| formula | space group | system | functional | remark | result |
|---|---|---|---|---|---|
| KNiCoF6 | C2 | - | r2SCAN+U | - | electron mass (along a) 39 m_e |
| AgY4La3 | P4/mmm | - | r²SCAN | - | field gradient's asymmetry (Ag) 0.00 |
| ZnNi2Fe | I4/mmm | - | r2SCAN+SOC | - | orbital moments (spins along c, Fe) 0.056 μB; orbital moments (spins along a, Fe) 0.049 μB |
| NbRh2Ir | P4/mmm | 193Ir Mössbauer spectrum | r²SCAN | - | quadrupole splitting (Ir) -0.96 mm/s; field gradient Vzz (Ir) -6.25 ×10²¹ V/m²; field gradient's asymmetry (Ir) 0.00 |
| elpasolite FeNaRb2F6 | - | - | r2SCAN+SOC | - | orbital moments (spins along c, Fe) 0.012 μB; orbital moments (spins along a, Fe) 0.012 μB |
| antimony(III) selenide | P21/m | - | HSE06+SOC | - | undoped Seebeck coefficient (second, 600 K) 215 μV/K; undoped Seebeck coefficient (second, 900 K) 170 μV/K |
| Au2NiBa8 | C2/m | 197Au Mössbauer parameters | r²SCAN | - | quadrupole splitting (Au) -0.83 mm/s; field gradient Vzz (Au) -7.74 ×10²¹ V/m²; field gradient's asymmetry (Au) 0.31 |
| In2Ru3La12 | I4/mmm | - | r²SCAN | - | electrons outside the atoms per formula unit 0.27 |
| Au2V2Nb | I4/mmm | - | r2SCAN+SOC | - | magnetic anisotropy constant 3.12 MJ/m³; magnetic anisotropy energy 0.79 meV per magnetic atom |
| CoCaP | P4/nmm | - | r2SCAN+SOC | - | orbital moments (spins along c, Co) 0.009 μB |
| lanthanum magnesium titanate | P21/c | Mn incorporated on the Mg sublattice, optimal growth conditions for forming the defect | r2SCAN with HSE06 band edges | further charges may be stable | formation energy with Fermi level at valence band top (charge 0) 0.07 eV |
| PtPd2V | P21/m | - | r²SCAN | - | Neel temperature 225 K; Curie Weiss temperature -140 K; fastest magnon speed 67 km/s |
| AuCo2Ta2 | P4/mbm | - | r2SCAN+SOC | - | magnetic anisotropy constant -0.38 MJ/m³; magnetic anisotropy energy -0.086 meV per magnetic atom |
| barium magnesium carbonate | R-3c | vanadium incorporated on the Mg sublattice, optimal growth conditions for forming the defect | r2SCAN with HSE06 band edges | - | formation energy with Fermi level in mid gap 0.69 eV |
| Bi3SeS3 | P21/m | electrons as charge carriers | r2SCAN+SOC | The undoped crystal's own electrons and holes change the coefficient by 10 μV/K or more up to 10²¹ per cm³ at 300 K, up to 10²¹ at 600 K and up to 10²¹ at 900 K, and the second set's often at heavier doping and lower temperature too. Those values, of which some even have their sign reversed, hang on the overlap, and on giving electrons and holes the same relaxation time. r2SCAN can close a real gap. HSE06 gives these bands no gap | Seebeck coefficient at 300 K (doping 1e+18 per cm³) -2 μV/K; Seebeck coefficient at 300 K (doping 1e+21 per cm³) 2 μV/K |
| Bi3Ba5 | P63/mcm | - | r2SCAN+rVV10 | - | energy above hull 0.0 meV/atom; cohesive energy 3.50 eV/atom; formation energy with spin-orbit coupling -1.141 eV/atom |